{"compound": "InP", "space_group": "F-43m", "system": "Fe on In's site at the intrinsic stacking fault on (111), charge 0", "method": "r2SCAN (VASP)", "magnetic moment of Fe (on the site nearest the fault plane) [μB]": 3.60, "magnetic moment of Fe (far from the fault) [μB]": 3.60}
{"compound": "GaAs", "space_group": "F-43m", "system": "Fe on Ga's site at the coherent twin boundary on (111), a rotation twin, charge 0", "method": "r2SCAN (VASP)", "magnetic moment of Fe (on the site nearest the fault plane) [μB]": 3.57, "magnetic moment of Fe (far from the fault) [μB]": 3.57}
{"compound": "Ti", "space_group": "No. 194", "system": "Fe replacing Ti at the I_2 fault, (0001) plane,", "method": "DFT-r2SCAN", "remark": "this method probably overstates the magnetism", "magnetic moment of Fe (on the site nearest the fault plane) [μB]": 2.81, "magnetic moment of Fe (far from the fault) [μB]": 2.90}
{"compound": "TiSi2", "space_group": "Fddd", "system": "Fe on Ti's site at the stacking fault on (001), with a shift of 1/4[110], axes b < a < c", "method": "DFT-r2SCAN", "magnetic moment of Fe (on the site nearest the fault plane) [μB]": 2.06, "magnetic moment of Fe (far from the fault) [μB]": 2.07}
{"compound": "Al", "space_group": "No. 225", "system": "Fe substituting for Al at an intrinsic stacking fault (ISF) on (111)", "method": "DFT-r2SCAN", "magnetic moment of Fe (on the site nearest the fault plane) [μB]": 2.43, "magnetic moment of Fe (far from the fault) [μB]": 2.35}
{"compound": "Ir", "space_group": "No. 225", "system": "substitutional iron atom", "method": "optB86b-vdW on r2SCAN geometries", "magnetic moment of Fe [μB]": 2.29}
{"compound": "CdSe", "space_group": "P63mc", "system": "Fe on Cd's site at the I2 stacking fault on (0001), charge +1", "method": "DFT-r2SCAN", "magnetic moment of Fe (on the site nearest the fault plane) [μB]": 3.79, "magnetic moment of Fe (far from the fault) [μB]": 3.79}
{"compound": "NiAl", "space_group": "No. 221", "system": "substitutional iron on the nickel site", "method": "RPBE on r2SCAN geometries", "magnetic moment of Fe [μB]": 1.06}